[DFT-PBEsol] Ta2O5 in Cmmm, -1% biaxial strain in the (100) plane: maximum first-shell Ta–neighbour separation r_max = 2.178 Å, out-of-plane strain ε_⊥ for the (100) orientation = 0.696 %
[DFT-PBE] orthorhombic WTa₃O₈ in Cmmm: maximum first-shell Ta–neighbour separation r_max = 2.092 Å
[DFT-PBE] orthorhombic TaRuRhCo in Pmmm, pressure: 7.5 GPa: maximum first-shell Ta–neighbour separation r_max = 2.689 Å, relative volume variation = -2.668 %
[r2SCAN+D3(BJ)] monoclinic TaTi₂SnSe₈ in P2/m, pressure: 1 GPa: maximum first-shell Ta–neighbour separation r_max = 2.592 Å, relative volume variation = -2.814 %
[DFT-PBEsol] monoclinic TaSi₃C₄ in Pm: maximum first-shell Ta–neighbour separation r_max = 2.269 Å
[DFT-PBEsol] monoclinic TaNbO₅ in P2/m, biaxially strained by -1% in the (100) plane: maximum first-shell Ta–neighbour separation r_max = 2.053 Å, out-of-plane strain ε_⊥ for the (100) orientation = -0.042 %
[DFT-r2SCAN] LaPb2TaO6 in C2/m, +2.4% biaxial strain in the (001) plane: maximum first-shell Ta–neighbour separation r_max = 2.025 Å, out-of-plane strain ε_⊥ for the (001) orientation = -3.785 %
[DFT-PBEsol] Ta2NbGe6 in C222: maximum first-shell Ta–neighbour separation r_max = 2.874 Å
[DFT-r2SCAN] orthorhombic ordered Ta₀.₅Nb₀.₅As₀.₂₅P₀.₇₅ in Pmm2, uniaxial strain ε = -1.2% along [100]: maximum first-shell Ta–neighbour separation r_max = 2.611 Å, ⟨ε_⊥⟩ = 0.373 %
[DFT-r2SCAN] Ta2W2CN in P2/m, +0.75% uniaxial strain along [100]: maximum first-shell Ta–neighbour separation r_max = 2.163 Å, ⟨ε_⊥⟩ = -0.301 %
[DFT-r2SCAN] monoclinic TiTa₂NbN₄ in P2/m, pressure: 3 GPa: maximum first-shell Ta–neighbour separation r_max = 2.210 Å, relative volume variation = -0.904 %
[DFT (LDA)] triclinic ordered KLi₄Ta₀.₅Nb₀.₅O₅ in P1, biaxially strained by -0.8% in the (010) plane: maximum first-shell Ta–neighbour separation r_max = 2.264 Å, out-of-plane strain ε_⊥ for the (010) orientation = 0.532 %